| Compound | Space group | Theory | Result |
|---|---|---|---|
| Y2W3Si4 | P21/c | DFT-r2SCAN | imaginary part of the dielectric constant due to interband transitions at 3 eV 15; imaginary part of the dielectric constant due to interband transitions at 5 eV 11 |
| HfTiRu2 | P4/mmm | DFT-r2SCAN | imaginary part of the dielectric constant due to interband transitions at 0.5 eV 15; imaginary part of the dielectric constant due to interband transitions at 0.75 eV 24; imaginary part of the dielectric constant due to interband transitions at 1 eV 21; imaginary part of the dielectric constant due to interband transitions at 1.25 eV 19; imaginary part of the dielectric constant due to interband transitions at 1.5 eV 20; imaginary part of the dielectric constant due to interband transitions at 2 eV 32 |
| Y$_2$PdAu$_3$ | Pmm2 | DFT-r2SCAN | imaginary part of the dielectric constant due to interband transitions at 0.5 eV 42; imaginary part of the dielectric constant due to interband transitions at 0.75 eV 28; imaginary part of the dielectric constant due to interband transitions at 1 eV 20; imaginary part of the dielectric constant due to interband transitions at 1.25 eV 17; imaginary part of the dielectric constant due to interband transitions at 1.5 eV 15; imaginary part of the dielectric constant due to interband transitions at 2 eV 11 |
| Sr$_2$CuZn$_2$ | C2/m | DFT-r2SCAN | imaginary part of the dielectric constant due to interband transitions at 0.5 eV 114; imaginary part of the dielectric constant due to interband transitions at 0.75 eV 56; imaginary part of the dielectric constant due to interband transitions at 1 eV 31; imaginary part of the dielectric constant due to interband transitions at 1.25 eV 22; imaginary part of the dielectric constant due to interband transitions at 1.5 eV 14; imaginary part of the dielectric constant due to interband transitions at 2 eV 9.1 |
| YAu3Zn3 | R-3 | DFT-r2SCAN | imaginary part of the dielectric constant due to interband transitions at 0.5 eV 57; imaginary part of the dielectric constant due to interband transitions at 0.75 eV 55; imaginary part of the dielectric constant due to interband transitions at 1 eV 39; imaginary part of the dielectric constant due to interband transitions at 1.25 eV 36; imaginary part of the dielectric constant due to interband transitions at 1.5 eV 33; imaginary part of the dielectric constant due to interband transitions at 2 eV 27 |
| CoPd$_8$ | I4/mmm | DFT-r2SCAN | imaginary part of the dielectric constant due to interband transitions at 3 eV 10; imaginary part of the dielectric constant due to interband transitions at 5 eV 5.1 |
| Co$_3$Ir | P6$_3$/mmc | DFT-r2SCAN | imaginary part of the dielectric constant due to interband transitions at 0.5 eV 39; imaginary part of the dielectric constant due to interband transitions at 0.75 eV 30; imaginary part of the dielectric constant due to interband transitions at 1 eV 32; imaginary part of the dielectric constant due to interband transitions at 1.25 eV 36; imaginary part of the dielectric constant due to interband transitions at 1.5 eV 45; imaginary part of the dielectric constant due to interband transitions at 2 eV 37 |
| W$_3$Al$_4$Ge$_2$ | C2 | DFT-r2SCAN | imaginary part of the dielectric constant due to interband transitions at 0.5 eV 25; imaginary part of the dielectric constant due to interband transitions at 0.75 eV 15; imaginary part of the dielectric constant due to interband transitions at 1 eV 18; imaginary part of the dielectric constant due to interband transitions at 1.25 eV 20; imaginary part of the dielectric constant due to interband transitions at 1.5 eV 17; imaginary part of the dielectric constant due to interband transitions at 2 eV 17 |
| CaPdAg$_2$ | Cmcm | DFT-r2SCAN | imaginary part of the dielectric constant due to interband transitions at 3 eV 8.2; imaginary part of the dielectric constant due to interband transitions at 5 eV 3.8 |
| Hf2ZrRh | P4/mmm | DFT-r2SCAN | imaginary part of the dielectric constant due to interband transitions at 3 eV 11; imaginary part of the dielectric constant due to interband transitions at 5 eV 10 |
| La$_3$PtZn$_3$ | Imm2 | DFT-r2SCAN | imaginary part of the dielectric constant due to interband transitions at 0.5 eV 97; imaginary part of the dielectric constant due to interband transitions at 0.75 eV 64; imaginary part of the dielectric constant due to interband transitions at 1 eV 48; imaginary part of the dielectric constant due to interband transitions at 1.25 eV 32; imaginary part of the dielectric constant due to interband transitions at 1.5 eV 21; imaginary part of the dielectric constant due to interband transitions at 2 eV 14 |
| Sr$_2$Ag$_4$AuZn$_3$ | P$\bar{4}$m2 | DFT-r2SCAN | imaginary part of the dielectric constant due to interband transitions at 0.5 eV 53; imaginary part of the dielectric constant due to interband transitions at 0.75 eV 41; imaginary part of the dielectric constant due to interband transitions at 1 eV 39; imaginary part of the dielectric constant due to interband transitions at 1.25 eV 23; imaginary part of the dielectric constant due to interband transitions at 1.5 eV 17; imaginary part of the dielectric constant due to interband transitions at 2 eV 12 |
| LaZn$_2$Ge$_2$ | I4/mmm | DFT-r2SCAN | imaginary part of the dielectric constant due to interband transitions at 3 eV 15; imaginary part of the dielectric constant due to interband transitions at 5 eV 6.0 |
| GdFe$_2$Ge$_2$ | I4/mmm | DFT-r2SCAN | imaginary part of the dielectric constant due to interband transitions at 0.5 eV 21; imaginary part of the dielectric constant due to interband transitions at 0.75 eV 28; imaginary part of the dielectric constant due to interband transitions at 1 eV 27; imaginary part of the dielectric constant due to interband transitions at 1.25 eV 23; imaginary part of the dielectric constant due to interband transitions at 1.5 eV 24; imaginary part of the dielectric constant due to interband transitions at 2 eV 16 |
| ScRu$_2$Si$_2$ | I4/mmm | DFT-r2SCAN | imaginary part of the dielectric constant due to interband transitions at 0.5 eV 48; imaginary part of the dielectric constant due to interband transitions at 0.75 eV 34; imaginary part of the dielectric constant due to interband transitions at 1 eV 27; imaginary part of the dielectric constant due to interband transitions at 1.25 eV 12; imaginary part of the dielectric constant due to interband transitions at 1.5 eV 10; imaginary part of the dielectric constant due to interband transitions at 2 eV 15 |
| LaIr$_2$Zn$_2$ | P4/mmm | DFT-r2SCAN | imaginary part of the dielectric constant due to interband transitions at 0.5 eV 30; imaginary part of the dielectric constant due to interband transitions at 0.75 eV 27; imaginary part of the dielectric constant due to interband transitions at 1 eV 30; imaginary part of the dielectric constant due to interband transitions at 1.25 eV 36; imaginary part of the dielectric constant due to interband transitions at 1.5 eV 37; imaginary part of the dielectric constant due to interband transitions at 2 eV 23 |
| NaTlAu$_2$Te$_2$ | P$\bar{3}$m1 | r²SCAN+rVV10 | imaginary part of the dielectric constant due to interband transitions at 3 eV 14; imaginary part of the dielectric constant due to interband transitions at 5 eV 7.9 |
| ScHfZn$_6$ | Amm2 | DFT-r2SCAN | imaginary part of the dielectric constant due to interband transitions at 3 eV 14; imaginary part of the dielectric constant due to interband transitions at 5 eV 10 |
| Ir$_2$Sn$_3$ | P6$_3$/mmc | DFT-r2SCAN | imaginary part of the dielectric constant due to interband transitions at 0.5 eV 37; imaginary part of the dielectric constant due to interband transitions at 0.75 eV 26; imaginary part of the dielectric constant due to interband transitions at 1 eV 18; imaginary part of the dielectric constant due to interband transitions at 1.25 eV 26; imaginary part of the dielectric constant due to interband transitions at 1.5 eV 21; imaginary part of the dielectric constant due to interband transitions at 2 eV 15 |
| Nb$_2$Fe$_3$Ru | P6$_3$/mmc | DFT-r2SCAN | imaginary part of the dielectric constant due to interband transitions at 3 eV 23; imaginary part of the dielectric constant due to interband transitions at 5 eV 9.9 |
| In2Ga7Sn | Cmmm | DFT-r2SCAN | imaginary part of the dielectric constant due to interband transitions at 3 eV 9.0; imaginary part of the dielectric constant due to interband transitions at 5 eV 1.8 |
| La6GaSi2 | Immm | DFT-r2SCAN | imaginary part of the dielectric constant due to interband transitions at 3 eV 11; imaginary part of the dielectric constant due to interband transitions at 5 eV 6.6 |
| Y2Rh2Cu15 | R-3m | DFT-r2SCAN | imaginary part of the dielectric constant due to interband transitions at 3 eV 11; imaginary part of the dielectric constant due to interband transitions at 5 eV 4.9 |
| BaMgAu$_5$Si$_2$ | P4/mmm | DFT-r2SCAN | imaginary part of the dielectric constant due to interband transitions at 3 eV 8.6; imaginary part of the dielectric constant due to interband transitions at 5 eV 4.9 |
| Rh$_2$SnP | P2$_1$/c | DFT-r2SCAN | imaginary part of the dielectric constant due to interband transitions at 0.5 eV 37; imaginary part of the dielectric constant due to interband transitions at 0.75 eV 24; imaginary part of the dielectric constant due to interband transitions at 1 eV 23; imaginary part of the dielectric constant due to interband transitions at 1.25 eV 24; imaginary part of the dielectric constant due to interband transitions at 1.5 eV 24; imaginary part of the dielectric constant due to interband transitions at 2 eV 22 |
| SrPdCuAs$_2$ | P4/nmm | DFT-r2SCAN | imaginary part of the dielectric constant due to interband transitions at 3 eV 8.0; imaginary part of the dielectric constant due to interband transitions at 5 eV 7.5 |
| Li2ZnGa | F-43m | DFT-r2SCAN | imaginary part of the dielectric constant due to interband transitions at 3 eV 15; imaginary part of the dielectric constant due to interband transitions at 5 eV 5.1 |
| YNi$_5$Sn$_2$ | Immm | DFT-r2SCAN | imaginary part of the dielectric constant due to interband transitions at 3 eV 11; imaginary part of the dielectric constant due to interband transitions at 5 eV 8.4 |
| ordered W$_{0.0625}$Mo$_{0.9375}$ | Cmmm | DFT-r2SCAN | imaginary part of the dielectric constant due to interband transitions at 3 eV 25; imaginary part of the dielectric constant due to interband transitions at 5 eV 21 |
| Mg$_2$Zr$_3$PdPt$_2$Al | Amm2 | DFT-r2SCAN | imaginary part of the dielectric constant due to interband transitions at 3 eV 11; imaginary part of the dielectric constant due to interband transitions at 5 eV 8.4 |
| SrMg$_5$Ge$_2$ | Immm | DFT-r2SCAN | imaginary part of the dielectric constant due to interband transitions at 0.5 eV 18; imaginary part of the dielectric constant due to interband transitions at 0.75 eV 25; imaginary part of the dielectric constant due to interband transitions at 1 eV 26; imaginary part of the dielectric constant due to interband transitions at 1.25 eV 22; imaginary part of the dielectric constant due to interband transitions at 1.5 eV 18; imaginary part of the dielectric constant due to interband transitions at 2 eV 24 |
| Mg$_2$Pt$_5$Sn | Pbam | DFT-r2SCAN | imaginary part of the dielectric constant due to interband transitions at 3 eV 12; imaginary part of the dielectric constant due to interband transitions at 5 eV 6.4 |